La5OSn3 (Fmmm), F_O, 1 in 4 by SOGGA (remark: doubtful: it includes the strain energy of another functional's geometry) -> energy of substitution 0.51 eV
Ga6AlAs4Sb3 (P1), P substituting for As (site 2 of 4), 1 in 8 by r2SCAN -> energy of substitution 0.00 eV